formula & space group & case & method & remark & result \\
\hline
W & Pm-3n & O trapped at a vacancy, the lowest of the inequivalent W sites, vacancies in equilibrium, under 1 bar each of H2O and H2, if no compound forms & r2SCAN+rVV10 on rescaled r2SCAN geometries & not checked against measurements & common logarithm of the equilibrium O-to-host atom ratio in solid solution at 100 °C -55.2; common logarithm of the equilibrium O-to-host atom ratio in solid solution at 400 °C -31.2; common logarithm of the equilibrium O-to-host atom ratio in solid solution at 800 °C -20.0 \\
gas-phase reaction GaH2Cl → GaHCl + H & - & - & a collision-limit estimate on ωB97M-V//PBE0-D3(BJ) & not checked against measurements & log10 of the upper-bound first-order rate constant (s⁻¹) in the high-pressure limit at 200 °C -19.2; log10 of the upper-bound first-order rate constant (s⁻¹) in the high-pressure limit at 300 °C -12.9; log10 of the upper-bound first-order rate constant (s⁻¹) in the high-pressure limit at 400 °C -8.4 \\
bare Ru(0001) versus amorphous SiO2 with 4.1 OH per nm² & - & initial uptake of RuO4 after the inhibitor (dimethylamino)trimethylsilane (100 Pa; a full layer wherever it stays), precursor at 10 Pa & transition-state theory on rev-vdW-DF2//r2SCAN+rVV10 (no better than guessing on published processes) & this method missed its lab check on sticking probabilities; first steps on ideal surfaces, not a film's selectivity; one patch of a glass that a learned potential made; the slab has a lower form; this approach missed its lab check on selectivity; uptake on Ru(0001) may be too high; uptake on SiO2 may be too high & log10 of the uptake selectivity for Ru(0001) over SiO2 (ratio of rates) at 150 °C 13.8; log10 of the uptake selectivity for Ru(0001) over SiO2 (ratio of rates) at 250 °C 12.8 \\
process HF + SiH2(OSiH3)2 → SiH2F(OSiH3) + SiH3(OH) in the aqueous phase & - & 1 M in pure H2O, no dissociation, no explicit solvent waters & DLPNO-CCSD(T)/CBS//B3LYP-D4 plus ωB97M-V/SMD solvation & checked against only a few measurements; the continuum hydrates HF too weakly & ΔG of reaction (25 °C) -25.1 kJ/mol \\
Si-I & - & lithium interstitial defect, charge +1, Td symmetry, atom: the defect's Li, with 10 Si as neighbours & HSE06 at r2SCAN's lattice & - & Einstein wavenumber ν̃_E in the stiffest direction with the remaining atoms held fixed (supercell of 64 sites, one k-point) 397 cm⁻¹ \\
bond scission in adsorbed SiCl2OC(CH3)(CHC(CH3)(O)) yielding the adsorbates SiClOC(CH3)(CHC(CH3)(O)) and Cl on the Si-terminated (011) facet of IrSi (cell edges b < a < c) & - & - & optB88-vdW//rev-vdW-DF2 & the same calculation in rev-vdW-DF2 missed its lab check & energy barrier for the surface reaction from the adsorbed initial state 0.17 eV \\
zinc-blende BAs & - & phosphorus at the boron position, BTE-RTA, T = 300 K, q = +2, n_def = 1e20 cm⁻³, carrier-phonon scattering not included & HSE06 (partly with r2SCAN force constants) + T-matrix and Boltzmann transport & the same calculation in r2SCAN missed its lab check on dopants that give free carriers; from a small supercell, whose images affect the defect strongly & vibrational frequency below which modes carry 50% of the phonon heat flux 4.8 THz; phonon mean free path (MFP) at which cumulative κ reaches 50% of the total 350 nm \\
clean Ge0.875Sn0.125(001)-(2×1) surface of a layer commensurate with the germanium lattice (−1.9% in-plane strain) & - & reaction AsH3(g) → AsH2* + H* (dissociative adsorption) at the two atoms of one dimer (bare Ge and bare Ge), 2.56 nm² supercell & r2SCAN+rVV10 & this method missed its lab check on barriers; one random arrangement of the alloy & energy barrier measured from the adsorbed state 0.71 eV; relative energy of the transition state (zero = separated reactants) -0.08 eV; reverse barrier 1.64 eV \\
Ni-terminated δ-Ni2Si(100) (axes b < a < c) with adsorbed cyclo[CH(CH2CH3)CH2CH2CH2CH2] & - & - & optB88-vdW//rev-vdW-DF2 & the same calculation in rev-vdW-DF2 missed its lab check & binding energy to the surface (negative if bound) -0.99 eV; E_f (vs. CH4(g), H2(g)) 3.66 eV \\
orthorhombic Hf0.5Zr0.5O2 between TiN(111) electrodes with 5.6 more O per nm² & - & Zr atom (bonded to 1 H at 1.91 Å and 7 O at 2.11 to 2.44 Å; bonded to the added H; 2.8 Å into the orthorhombic Hf0.5Zr0.5O2 from the electrode's outer plane that the polarization points away from) at interstitial H (2.2 Å into the orthorhombic Hf0.5Zr0.5O2 from the electrode's outer plane that the polarization points away from) in a stack & LAK ΔSCF on r2SCAN geometries & atoms' shifts narrowly missed their lab check; one small model of the interface; the oxide has a head-to-head domain wall; without the defect, a final state screened by an electron from the metal, up to 1 eV under the poorly screened one; a final state screened by an electron from the metal, up to 1 eV under the poorly screened one & Zr 3d binding energy shift with respect to the same atom without the defect -0.23 eV \\
amorphous carbon-doped silicon oxide (SiCOH) with a methyl/Si molar ratio of two thirds (represented by Si27C18O45H54) & - & reaction Si-O + H2S → Si-SH + H-O of one molecule with one Si-O bond, one site chosen for a low-lying TS, d(Si–O) = 1.63 Å, ∠Si–O–Si = 126°, 4 O on the attacked Si, 2 Si on the leaving O & r2SCAN+rVV10 & the glass is a bond-switching model & zero-point contribution to the precursor-state energy (referenced to the gas-phase molecule and pristine glass) 0.06 eV; zero-point energy correction to the transition-state energy relative to the free gas and the empty glass 0.00 eV; zero-point contribution to the energy of reaction (referenced to the isolated molecule and pristine glass) 0.12 eV \\
a-SiO2 slab with 4.1 surface OH per nm² & - & thiophene adsorbed, surface cell area 1.45 nm² & r2SCAN+rVV10 & not checked against measurements; one patch of a glass that a learned potential made; the reference surface relaxed to a lower form; the slab has a lower form & molecular adsorption energy, E(surface + molecule) − E(surface) − E(molecule) -0.69 eV \\
H–P bond cleavage in adsorbed PH, leaving H* and P*, on NiAl(110) with mixed Al/Ni termination & - & - & optB88-vdW//rev-vdW-DF2 & the same calculation in rev-vdW-DF2 missed its lab check & energy barrier for the surface reaction from the adsorbed initial state 0.36 eV \\
cleavage of the Si–O bond by H3PO4 in water for the Si(OH)3-OSi(OH)3 cluster model of SiO2 & - & 3 extra explicit H2O, [etchant] = 1 M, associative pathway & r2SCAN-D4/SMD//B3LYP-D4 & this method missed its lab check; the change with temperature is unreliable & log10 of the Eyring rate constant per bond (s⁻¹) at 80 °C and 1 M etchant 1.1; log10 of the Eyring rate constant per bond (s⁻¹) at 160 °C and 1 M etchant 1.2 \\
(3NH2 + NH3)/AlN(0001) with one adsorbate on each top-layer Al & - & B atom (bonded to 3 F, and to N of the surface) of intact adsorbed BF3, θ = 1.00 nm⁻² & r2SCAN ΔSCF on r2SCAN+rVV10 geometries & not checked against measurements; the slab has an unscreened polarization field & B 1s binding energy shift relative to B bonded to 3 F in gas-phase BF3 -5.30 eV; initial-state part of BE(B 1s) − BE(1s of B bonded to 3 F in BF3 gas) -2.71 eV; final-state component ΔE_final of the B 1s shift from B bonded to 3 F in BF3 gas -2.59 eV \\
bulk crystalline SnF4 & I4/mmm & etch reaction SnF4(s) + 4 HCl(g) → SnCl4(g) + 4 HF(g) & rev-vdW-DF2//r2SCAN+rVV10 & only r2SCAN+rVV10 has a lab check's verdict & net reaction energy per atom removed -0.01 eV \\